1. isolated slab with 6 metal-atom layers built from bulk ferroelectric Pca21 HfO₂ in the (100) orientation, polar axis c, 1×2 cell, bare, doped with 1 Si for Hf per 51 Å² cell, dopants in the middle layers: r2SCAN on r2SCAN+rVV10 geometries (remark: not checked against measurements; includes the doped film's leaving its phase) reaction energy for Si doping from alpha-cristobalite, expelling monoclinic-phase HfO₂ 0.439 eV per Si, vacuum-level step change abs(ΔE_vac(doped) − ΔE_vac(undoped)) 0.08 eV